Computed values

| Compound | Space group | Functional | Polycrystalline shear modulus in the Voigt-Reuss-Hill approximation [GPa] | Hill-averaged Young's modulus [GPa] | VRH Poisson's ratio | v_L (polycrystal) [km/s] | Aggregate shear-wave velocity V_S [km/s] | Debye temperature derived from elastic moduli [K] |
|---|---|---|---|---|---|---|---|---|
| Ag₂SnSTe₂ | No. 36 | PET-OMat-S (machine-learned potential) | 11.58 | 31.65 | 0.366 | 3.140 | 1.443 | 154.2 |